With BEEF-vdW, we obtain for a Se_Te center in Cu2S2SiTe2Zn (space group C2, #5) (1/8 substitution) (remark: doubtful: it includes the strain energy of another functional's geometry) an energy of substitution of -0.47 eV.

Calculations on a C_N center in N2TeU2 (space group I4/mmm, #139) (1/10 substitution) with BEEF-vdW (remark: doubtful: it includes the strain energy of another functional's geometry) yield an energy of substitution of 2.45 eV.

With MS1, we obtain for a N_P center in PTa (space group I41md, #109) (1/18 substitution) (remark: doubtful: it includes the strain energy of another functional's geometry) an energy of substitution of 1.34 eV.

With SevenNet-l3i5 (machine-learned potential), we obtain for Ti substituting for V in VPt7Ge2 (space group I4/mmm) (1 in 5) an energy of substitution of -1.71 eV.

Calculations on Re substituting for Nb in A15 Nb3Si (space group Pm-3n) (1 in 24) with PET-OMat-S (machine-learned potential) yield an energy of substitution of -0.08 eV.

Calculations on N substituting for O (4-fold site) in BaTiAs2O8 (space group P-3) (1 in 24) with PBEsol yield an energy of substitution of 5.14 eV.

Calculations on a Ti_Sc center (site 1 of 3) in MgPt2Sc3 (space group Pmc21, #26) (1/12 substitution) with HSE06 yield an energy of substitution of 0.78 eV.

Calculations on an Ag_Pd center (11-fold site) in BBaPd4 (space group Pnma, #62) (1/16 substitution) with MS-B86bl (remark: doubtful: it includes the strain energy of another functional's geometry) yield an energy of substitution of 0.53 eV.